Sc2InAl2N5 in C2/m by GGA-PBE -> hole eff. mass (directional harmonic avg.) 0.508 m₀
KLaZr2O6 in Pmm2 by GGA-PBEsol (remark: doubtful) -> hole eff. mass (directional harmonic avg.) 2.079 m₀
SrZnNF in P4/nmm by GGA-PBEsol (remark: doubtful) -> hole eff. mass (directional harmonic avg.) 0.729 m₀
In4PAs3 in I-42m by mBJ -> hole eff. mass (directional harmonic avg.) 0.115 m₀
hafnium silicate in I41md, pressure: 15 GPa by r²SCAN -> hole eff. mass (directional harmonic avg.) 1.629 m₀
demicheleite-(Br) (bismuth sulfobromide) in Pnma, (100) plane strained biaxially by -1.5% by PBE+D3 -> hole eff. mass (directional harmonic avg.) 1.012 m₀, energy relative to the unstrained structure 2.484 meV/atom, half-trace of the in-plane stress tensor (compression negative) -1.014 GPa
Ba2LaTaO6 in R-3, +1% biaxial strain in the (0001) plane by GGA-PBE -> hole eff. mass (directional harmonic avg.) 2.522 m₀, energy relative to the unstrained structure 2.052 meV/atom, half-trace of the in-plane stress tensor (compression negative) 2.094 GPa
Ga3AlO6 in Cm, +1.5% uniaxial strain parallel to [001] by GGA-PBE -> hole eff. mass (directional harmonic avg.) 3.402 m₀, energy relative to the unstrained structure 1.594 meV/atom, σ (uniaxial, tension positive) 3.370 GPa
PbAl2ZrO6 in I-42m by GGA-PBEsol -> hole eff. mass (directional harmonic avg.) 0.737 m₀
MgSiN2 in R3m, +3% biaxial strain in the (0001) plane by DFT-LDA (remark: doubtful) -> hole eff. mass (directional harmonic avg.) 0.880 m₀
YLuO3 in P-3m1 by GGA-PBEsol -> hole eff. mass (directional harmonic avg.) 0.869 m₀
CdMg2ZnO4 in Pm, +3.38% shear strain between [010] and [001] by PBEsol+D3 -> hole eff. mass (directional harmonic avg.) 1.012 m₀, energy relative to the unstrained structure 1.201 meV/atom, shear stress 0.901 GPa
AlB3N4 in P-4m2, (110) plane strained biaxially by -3% by r²SCAN -> hole eff. mass (directional harmonic avg.) 0.779 m₀, energy relative to the unstrained structure 28.89 meV/atom, half-trace of the in-plane stress tensor (compression negative) -22.84 GPa
Cu2InGaO4 in P-3m1 by r²SCAN (remark: doubtful) -> hole eff. mass (directional harmonic avg.) 3.082 m₀
NaCl-type strontium telluride, (001) plane strained biaxially by -0.8% by GGA-PBEsol -> hole eff. mass (directional harmonic avg.) 0.324 m₀, energy relative to the unstrained structure 1.387 meV/atom, half-trace of the in-plane stress tensor (compression negative) -0.806 GPa
HfZrSi2O8 in I-4, +1% uniaxial strain parallel to [001] by GGA-PBEsol -> hole eff. mass (directional harmonic avg.) 1.480 m₀, energy relative to the unstrained structure 0.734 meV/atom, σ (uniaxial, tension positive) 2.638 GPa
Bi4S3Te3 in R3m by DFT-LDA (remark: doubtful: the gap is so narrow that the bands may be inverted) -> hole eff. mass (directional harmonic avg.) 0.398 m₀
chalcopyrite cadmium silicon arsenide by GGA-PBEsol -> hole eff. mass (directional harmonic avg.) 0.105 m₀
Ga2CS in P3m1 by rSCAN (remark: doubtful: the cell isn't fully relaxed) -> hole eff. mass (directional harmonic avg.) 0.351 m₀
InGa3S4 in P3m1, in the unit cell of InGa3Se4 by DFT-LDA -> hole eff. mass (directional harmonic avg.) 0.490 m₀
yttrium tantalate in P21 by mBJ (remark: doubtful) -> hole eff. mass (directional harmonic avg.) 2.101 m₀
InGa4AlN6 in P3m1, -2% uniaxial strain parallel to [0001] by revPBE -> hole eff. mass (directional harmonic avg.) 0.679 m₀
InAl2N3 in Cm by GLLB-SC -> hole eff. mass (directional harmonic avg.) 0.750 m₀
Hf3ZrSe8 in C2/m, +2% biaxial strain in the (100) plane by r2SCAN+rVV10 -> hole eff. mass (directional harmonic avg.) 0.553 m₀
SbAl5PAs5 in Cm by r2SCAN+D4 (remark: doubtful) -> hole eff. mass (directional harmonic avg.) 0.672 m₀
thortveitite (scandium disilicate) in C2/m, (001) plane strained biaxially by +1% by DFT-LDA (remark: doubtful) -> hole eff. mass (directional harmonic avg.) 3.005 m₀
LuMgAlC2 in P-4m2 by optB88-vdW -> hole eff. mass (directional harmonic avg.) 0.697 m₀
scandium nitride in P63/mmc, (0001) plane strained biaxially by -1.5% by GGA-PBE -> hole eff. mass (directional harmonic avg.) 0.334 m₀, energy relative to the unstrained structure 6.879 meV/atom, half-trace of the in-plane stress tensor (compression negative) -5.416 GPa
LaInV2O8 in I-4m2 by GGA-PBE (remark: doubtful) -> hole eff. mass (directional harmonic avg.) 3.791 m₀
GeSi3 in R3m by GGA-PBEsol -> hole eff. mass (directional harmonic avg.) 0.197 m₀
Al2NP in P-6m2 by r2SCAN+D3(BJ) -> hole eff. mass (directional harmonic avg.) 1.394 m₀
AlSc3O6 in R3, +1.5% uniaxial strain parallel to [0001] by GGA-PBE (remark: doubtful) -> hole eff. mass (directional harmonic avg.) 2.380 m₀